Computed values

crystal & symmetry & theory & result \\
\hline
MnPdTiSe4 & Cm & r2SCAN & root-mean-square displacement of titanium atoms along a at 298 K 0.107 Å; rms displacement u_rms of Ti along [010] at T = 298 K 0.098 Å; rms displacement of Ti along c at 298 K 0.093 Å; root-mean-square displacement of selenium atoms along a at 298 K 0.107 Å; rms displacement u_rms of Se along [010] at T = 298 K 0.099 Å; rms displacement of Se along c at 298 K 0.097 Å \\
Cu2HgSnSe2S2 & Fmm2 & r2SCAN & root-mean-square displacement of tin atoms along a at 298 K 0.105 Å; rms displacement u_rms of Sn along [010] at T = 298 K 0.103 Å; rms displacement of Sn along c at 298 K 0.098 Å; root-mean-square displacement of selenium atoms along a at 298 K 0.117 Å; rms displacement u_rms of Se along [010] at T = 298 K 0.108 Å; rms displacement of Se along c at 298 K 0.106 Å \\
AGGS & I-4 & r2SCAN & rms displacement of S along c at 298 K 0.119 Å; S RMS displacement ⊥ c at 298 K 0.107 Å \\
guanidinium hexafluorosilicate & C2/m & r²SCAN+rVV10 & root-mean-square displacement of silicon atoms along a at 298 K 0.121 Å; rms displacement u_rms of Si along [010] at T = 298 K 0.124 Å; rms displacement of Si along c at 298 K 0.156 Å; root-mean-square displacement of carbon atoms along a at 298 K 0.144 Å; rms displacement u_rms of C along [010] at T = 298 K 0.143 Å; rms displacement of C along c at 298 K 0.150 Å \\
MgGaAlTe3Se & P1 & r²SCAN+rVV10 & root-mean-square displacement of aluminum atoms along a at 298 K 0.121 Å; rms displacement u_rms of Al along [010] at T = 298 K 0.122 Å; rms displacement of Al along c at 298 K 0.111 Å; root-mean-square displacement of tellurium atoms along a at 298 K 0.114 Å; rms displacement u_rms of Te along [010] at T = 298 K 0.116 Å; rms displacement of Te along c at 298 K 0.117 Å \\
TeF4 & P212121 & r²SCAN+rVV10 & root-mean-square displacement of tellurium atoms along a at 298 K 0.122 Å; rms displacement u_rms of Te along [010] at T = 298 K 0.110 Å; rms displacement of Te along c at 298 K 0.113 Å; root-mean-square displacement of fluorine atoms along a at 298 K 0.158 Å; rms displacement u_rms of F along [010] at T = 298 K 0.157 Å; rms displacement of F along c at 298 K 0.158 Å \\
Mn2FeGaO6 & P1 & r²SCAN+U & root-mean-square displacement of manganese atoms along a at 298 K 0.059 Å; rms displacement u_rms of Mn along [010] at T = 298 K 0.063 Å; rms displacement of Mn along c at 298 K 0.060 Å; root-mean-square displacement of iron atoms along a at 298 K 0.064 Å; rms displacement u_rms of Fe along [010] at T = 298 K 0.069 Å; rms displacement of Fe along c at 298 K 0.066 Å \\
Cu2CdSnTe2Se2 & Fmm2 & r²SCAN+rVV10 & root-mean-square displacement of copper atoms along a at 298 K 0.139 Å; rms displacement u_rms of Cu along [010] at T = 298 K 0.145 Å; rms displacement of Cu along c at 298 K 0.148 Å; root-mean-square displacement of cadmium atoms along a at 298 K 0.138 Å; rms displacement u_rms of Cd along [010] at T = 298 K 0.138 Å; rms displacement of Cd along c at 298 K 0.138 Å \\
Co(BF4)F & C2/c & r²SCAN+U & root-mean-square displacement of cobalt atoms along a at 298 K 0.119 Å; rms displacement u_rms of Co along [010] at T = 298 K 0.125 Å; rms displacement of Co along c at 298 K 0.095 Å; root-mean-square displacement of boron atoms along a at 298 K 0.116 Å; rms displacement u_rms of B along [010] at T = 298 K 0.123 Å; rms displacement of B along c at 298 K 0.132 Å \\
Y(CH3ON)2(HCO2)3 & C2 & r2SCAN & root-mean-square displacement of nitrogen atoms along a at 298 K 0.214 Å; rms displacement u_rms of N along [010] at T = 298 K 0.139 Å; rms displacement of N along c at 298 K 0.178 Å; root-mean-square displacement of hydrogen atoms along a at 298 K 0.286 Å; rms displacement u_rms of H along [010] at T = 298 K 0.244 Å; rms displacement of H along c at 298 K 0.252 Å \\
Ag2CdGeTe2Se2 & Fmm2 & r²SCAN+rVV10 & root-mean-square displacement of germanium atoms along a at 298 K 0.120 Å; rms displacement u_rms of Ge along [010] at T = 298 K 0.119 Å; rms displacement of Ge along c at 298 K 0.118 Å; root-mean-square displacement of tellurium atoms along a at 298 K 0.197 Å; rms displacement u_rms of Te along [010] at T = 298 K 0.129 Å; rms displacement of Te along c at 298 K 0.141 Å \\
NiV(PO4)2 & P21/m & r²SCAN+U & root-mean-square displacement of nickel atoms along a at 298 K 0.072 Å; rms displacement u_rms of Ni along [010] at T = 298 K 0.075 Å; rms displacement of Ni along c at 298 K 0.070 Å; root-mean-square displacement of vanadium atoms along a at 298 K 0.062 Å; rms displacement u_rms of V along [010] at T = 298 K 0.067 Å; rms displacement of V along c at 298 K 0.062 Å \\
V3WSe8 & Cm & r²SCAN+rVV10 & root-mean-square displacement of selenium atoms along a at 298 K 0.091 Å; rms displacement u_rms of Se along [010] at T = 298 K 0.081 Å; rms displacement of Se along c at 298 K 0.081 Å \\
copper(II) tetrafluoroborate & C2/m & r²SCAN+rVV10 & root-mean-square displacement of fluorine atoms along a at 298 K 0.151 Å; rms displacement u_rms of F along [010] at T = 298 K 0.182 Å; rms displacement of F along c at 298 K 0.152 Å \\
Cu2AuInS4 & I-42m & r2SCAN & rms displacement of S along c at 298 K 0.118 Å; S RMS displacement ⊥ c at 298 K 0.117 Å \\
KBPO4F & Cc & r2SCAN & root-mean-square displacement of phosphorus atoms along a at 298 K 0.076 Å; rms displacement u_rms of P along [010] at T = 298 K 0.072 Å; rms displacement of P along c at 298 K 0.099 Å; root-mean-square displacement of oxygen atoms along a at 298 K 0.098 Å; rms displacement u_rms of O along [010] at T = 298 K 0.095 Å; rms displacement of O along c at 298 K 0.121 Å \\
SrRuOsO6 & P312 & r2SCAN & rms displacement of Sr along c at 298 K 0.079 Å; Sr RMS displacement ⊥ c at 298 K 0.095 Å; rms displacement of Ru along c at 298 K 0.079 Å; Ru RMS displacement ⊥ c at 298 K 0.065 Å; rms displacement of Os along c at 298 K 0.078 Å; Os RMS displacement ⊥ c at 298 K 0.064 Å \\
ZnInGeAs3 & Cm & r²SCAN+rVV10 & root-mean-square displacement of zinc atoms along a at 298 K 0.114 Å; rms displacement u_rms of Zn along [010] at T = 298 K 0.113 Å; rms displacement of Zn along c at 298 K 0.114 Å; root-mean-square displacement of indium atoms along a at 298 K 0.105 Å; rms displacement u_rms of In along [010] at T = 298 K 0.111 Å; rms displacement of In along c at 298 K 0.107 Å \\
LaGaSe2 & Pm & r²SCAN+rVV10 & root-mean-square displacement of selenium atoms along a at 298 K 0.088 Å; rms displacement u_rms of Se along [010] at T = 298 K 0.088 Å; rms displacement of Se along c at 298 K 0.081 Å \\
SrGeWO6 & P312 & r2SCAN & rms displacement of O along c at 298 K 0.096 Å; O RMS displacement ⊥ c at 298 K 0.088 Å \\
Na3VO4·3H2O & R3 & r2SCAN & rms displacement of H along c at 298 K 0.150 Å; H RMS displacement ⊥ c at 298 K 0.158 Å \\
Ho(CH3ON)2(HCO2)3 & C2 & r2SCAN & root-mean-square displacement of holmium atoms along a at 298 K 0.083 Å; rms displacement u_rms of Ho along [010] at T = 298 K 0.098 Å; rms displacement of Ho along c at 298 K 0.093 Å; root-mean-square displacement of carbon atoms along a at 298 K 0.143 Å; rms displacement u_rms of C along [010] at T = 298 K 0.143 Å; rms displacement of C along c at 298 K 0.132 Å \\
GaAlS3 & Cc & r2SCAN & root-mean-square displacement of gallium atoms along a at 298 K 0.102 Å; rms displacement u_rms of Ga along [010] at T = 298 K 0.098 Å; rms displacement of Ga along c at 298 K 0.092 Å; root-mean-square displacement of aluminum atoms along a at 298 K 0.097 Å; rms displacement u_rms of Al along [010] at T = 298 K 0.098 Å; rms displacement of Al along c at 298 K 0.093 Å \\
ZnTiNb2O8 & P2 & r2SCAN & root-mean-square displacement of niobium atoms along a at 298 K 0.064 Å; rms displacement u_rms of Nb along [010] at T = 298 K 0.065 Å; rms displacement of Nb along c at 298 K 0.068 Å; root-mean-square displacement of oxygen atoms along a at 298 K 0.079 Å; rms displacement u_rms of O along [010] at T = 298 K 0.080 Å; rms displacement of O along c at 298 K 0.077 Å \\